Computed values

GaVO4 (Cmcm), at 300 K | r2SCAN | lattice thermal conductivity (kL) 13 W/m-K | κL (isotopically pure) 13 W/m-K | κL at 100 nm grain size 7.6 W/m-K | lattice thermal diffusivity αL 4.9 mm²/s | constant-volume volumetric heat capacity ρc_v 2.60 MJ/(m³ K) | heat-capacity-weighted phonon–phonon linewidth in per cent of frequency 1.6
As₂O₆Sr (P6₃/mcm, no. 193), at 300 K | r2SCAN | lattice thermal conductivity (kL) 15 W/m-K | κL (isotopically pure) 15 W/m-K | κL at 100 nm grain size 9.6 W/m-K | lattice thermal diffusivity αL 6.5 mm²/s | constant-volume volumetric heat capacity ρc_v 2.33 MJ/(m³ K) | heat-capacity-weighted phonon–phonon linewidth in per cent of frequency 0.91
Cl₃CrRb (C2/c, no. 15), at 300 K | r2SCAN+U+rVV10 | lattice thermal conductivity (kL) 0.58 W/m-K | κL (isotopically pure) 0.58 W/m-K | κL at 100 nm grain size 0.54 W/m-K | lattice thermal diffusivity αL 0.38 mm²/s | constant-volume volumetric heat capacity ρc_v 1.51 MJ/(m³ K) | heat-capacity-weighted phonon–phonon linewidth in per cent of frequency 7.7
AgLa₃Se₇Si (P6₃, no. 173), at 600 K | r2SCAN | a-axis phonon thermal conductivity κph 0.71 W/m-K | lattice thermal conductivity κl in the b direction 0.71 W/m-K | κL,c 1.0 W/m-K
AlGaSe₃ (Cc, no. 9), at 600 K | r2SCAN+rVV10 | lattice thermal conductivity (kL) 2.9 W/m-K | κL (isotopically pure) 2.9 W/m-K | κL at 100 nm grain size 1.9 W/m-K | lattice thermal diffusivity αL 1.8 mm²/s | constant-volume volumetric heat capacity ρc_v 1.64 MJ/(m³ K) | heat-capacity-weighted phonon–phonon linewidth in per cent of frequency 2.2
As₂La (P2₁/c, no. 14), at 600 K | r2SCAN+rVV10 | a-axis phonon thermal conductivity κph 2.5 W/m-K | lattice thermal conductivity κl in the b direction 2.0 W/m-K | κL,c 2.3 W/m-K
Ba2CaCr2O6 (I4/mmm), at 600 K | r2SCAN+U | a-axis phonon thermal conductivity κph 3.8 W/m-K | lattice thermal conductivity κl in the b direction 3.8 W/m-K | κL,c 1.6 W/m-K
ErFS (P4/nmm, no. 129), at 600 K | r2SCAN | a-axis phonon thermal conductivity κph 2.7 W/m-K | lattice thermal conductivity κl in the b direction 2.7 W/m-K | κL,c 2.1 W/m-K
Cu₂GaInS₄ (I4̄2m, no. 121), at 600 K | r2SCAN | lattice thermal conductivity (kL) 3.5 W/m-K | κL (isotopically pure) 3.5 W/m-K | κL at 100 nm grain size 2.0 W/m-K | lattice thermal diffusivity αL 1.7 mm²/s | constant-volume volumetric heat capacity ρc_v 2.04 MJ/(m³ K) | heat-capacity-weighted phonon–phonon linewidth in per cent of frequency 5.3
CrMn₂SSe₃ (Cm, no. 8), at 600 K | r2SCAN (remark: metallic, and in good metals electrons carry most of the heat; the lattice part leaves out scattering by electrons, so may be too high) | lattice thermal conductivity (kL) 1.0 W/m-K | κL (isotopically pure) 1.1 W/m-K | κL at 100 nm grain size 0.95 W/m-K | lattice thermal diffusivity αL 0.51 mm²/s | constant-volume volumetric heat capacity ρc_v 2.06 MJ/(m³ K) | heat-capacity-weighted phonon–phonon linewidth in per cent of frequency 6.5
Mg3N2 (R-3c), at 600 K | r2SCAN | lattice thermal conductivity (kL) 7.8 W/m-K | κL (isotopically pure) 7.9 W/m-K | κL at 100 nm grain size 6.2 W/m-K | lattice thermal diffusivity αL 2.4 mm²/s | constant-volume volumetric heat capacity ρc_v 3.20 MJ/(m³ K) | heat-capacity-weighted phonon–phonon linewidth in per cent of frequency 2.4
Ag₂Nb₄O₁₁ (Cc, no. 9), at 300 K | r2SCAN | a-axis phonon thermal conductivity κph 1.2 W/m-K | lattice thermal conductivity κl in the b direction 1.5 W/m-K | κL,c 1.7 W/m-K